Calculated properties

DFT (r2SCAN) predicts that N occupying the oxygen site in a-InGaZnO4 (charge -1, as a nitride ion, with N bonded to Ga at 1.90 Å, Zn at 1.91 Å, Ga at 2.02 Å, In at 2.10 Å) (remark: a learned potential made the glass) has a highest harmonic vibrational frequency of the defect atoms (host fixed) of 690 cm^-1 and an atoms-in-molecules (AIM) charge on that nitrogen atom of -1.57 e.